At the PET-OMat-S (machine-learned potential) level, CrMnBi2 [P-3m1] (remark: without LO-TO splitting) shows a highest zone-center phonon frequency of 211 cm-1. According to MACE-MPA-0 (machine-learned potential), Hf₂ZrBa₃O₉ [Cmmm] (remark: without LO-TO splitting) has a highest zone-center phonon frequency of 741 cm-1. At the r2SCAN level, GeSi₅ [Pmma] (remark: without LO-TO splitting) shows a highest zone-center phonon frequency of 507 cm-1. At the PBEsol level, AgNa₂KO₂ [I4mm] (remark: without LO-TO splitting) shows a highest zone-center phonon frequency of 535 cm-1.